Computed values

## trigonal AlB2As2Sb (P3m1, trigonal)
HSE06 results
compression modulus: 99 GPa

## ZrNiCuAl (P-6m2)
PBEsol results
compression modulus: 151 GPa

## monoclinic Cs5KH4F2 (C2/m, monoclinic)
PBEsol results
compression modulus: 13 GPa

## CsTlCu2Cl4 (I222)
PET-OMAD-S+D3(BJ) (machine-learned potential) results
remark: doubtful: it relaxed to a cell whose proportions differ from the given one's by over 8%
compression modulus: 17 GPa

## cubic CaAuAgIn (F-43m, cubic)
SG4 results
compression modulus: 72 GPa

## Mg3ZnC4N8 (R-3m)
PET-OMat-S (machine-learned potential) results
compression modulus: 92 GPa

## tetragonal MgNb2Ir3 (P4/mmm, tetragonal)
PBEsol results
compression modulus: 208 GPa

## rhombohedral Cd3HgZnS5 (R3m, rhombohedral)
Stillinger-Weber (force field) results
compression modulus: 70 GPa

## Mg4Ag5Zn (P4/mmm)
PET-OMat-S (machine-learned potential) results
compression modulus: 66 GPa

## tetragonal K4Mg4As2BiSb (I4mm, tetragonal)
r²SCAN results
compression modulus: 26 GPa

## monoclinic Rh8CoNi (P2/m, monoclinic)
PBEsol results
compression modulus: 279 GPa

## Ti5NbCo4 (P4/mmm)
PET-OMat-S (machine-learned potential) results
compression modulus: 149 GPa

## BeAg2SnS4 (I-4)
PBEsol results
compression modulus: 71 GPa

## Hg8S6TeSe (Pm)
Stillinger-Weber (force field) results
compression modulus: 62 GPa

## tetragonal PdNiCu4 (P4/mmm, tetragonal)
PBEsol results
compression modulus: 184 GPa

## Li2PbGeCl6 (R3)
r²SCAN results
compression modulus: 15 GPa

## monoclinic AgCuSnTe3 (P2_1/m, monoclinic)
PBEsol results
compression modulus: 54 GPa

## MoW2Mn6Si3 (C2/m)
r²SCAN results
compression modulus: 287 GPa

## cubic ZrScAl6 (Fm-3m, cubic)
MACE-MPA-0 (machine-learned potential) results
compression modulus: 98 GPa

## HgZn3Se3Te (Pm)
PET-MAD-S 1.6 (machine-learned potential) results
compression modulus: 52 GPa

## In2ZrI6 (R-3)
rVV10 results
compression modulus: 16 GPa

## hexagonal TiV2 (P6_3/mmc, hexagonal)
MEAM (force field) results
compression modulus: 155 GPa

## tetragonal La2Ir2Pt2P3 (I-4m2, tetragonal)
PET-MAD-S 1.6 (machine-learned potential) results
compression modulus: 134 GPa

## tetragonal SrIrSi (P4/nmm, tetragonal)
MACE-MPA-0 (machine-learned potential) results
remark: doubtful: it relaxed to a cell whose proportions differ from the given one's by over 8%
compression modulus: 39 GPa

## monoclinic Sn2GeCl8 (P2_1/c, monoclinic)
rVV10 results
compression modulus: 21 GPa

## triclinic ZnCd3Hg2S4Se2 (P1, triclinic)
PET-OMat-S (machine-learned potential) results
compression modulus: 50 GPa

## cubic Fr2ScInCl6 (Fm-3m, cubic)
PET-MAD-S 1.6 (machine-learned potential) results
compression modulus: 21 GPa

## Pt3Ag5 (Cmmm)
HSE06 results
compression modulus: 138 GPa

## WCo4Al (P-3m1)
EAM (force field) results
compression modulus: 164 GPa

## orthorhombic CaAuZn2 (Cmcm, orthorhombic)
PET-MAD-S 1.6 (machine-learned potential) results
compression modulus: 65 GPa

## tetragonal WRu2 (I4_1/amd, tetragonal)
PBEsol results
compression modulus: 334 GPa

## monoclinic Fe2SN3 (Pm, monoclinic)
r²SCAN results
remark: doubtful: the cell isn't fully relaxed
compression modulus: 184 GPa